Computed values

According to r2SCAN+rVV10, tetragonal (P42/nmc) ZrO2 with Yb on 6.25% of the cation sites and compensating vacancies on 1.56% of the O sites (stress-free, one quasi-random Zr30Yb2O63 cell) has an average dynamical charge of Yb, Born (transverse) of 3.96 e, an average dynamical charge of Zr, Born (transverse) of 5.42 e and an average dynamical charge of O, Born (transverse) of -2.71 e.